Calculated properties

When the elementary step Mo(C₆H₆)* + * → Mo* + C₆H₆* on Mo(111) is calculated with r²SCAN+rVV10//rev-vdW-DF2 (remark: the same calculation in rev-vdW-DF2 missed its lab check; the saddle has no imaginary mode on a rigid slab; an earlier saddle may be higher), the activation energy (E_a) relative to the adsorbed reactant state is 0.95 eV.
When the Ru(C₂H₅)(CO)₂* fragmentation step giving Ru(CO)₂* + C₂H₅* on an Ru(101̄1) slab is calculated with optB88-vdW//rev-vdW-DF2 (remark: the same calculation in rev-vdW-DF2 missed its lab check; the barrier may be far too high, as the path may not begin at the reactant's lowest pose), the activation energy (E_a) relative to the adsorbed reactant state is 0.52 eV.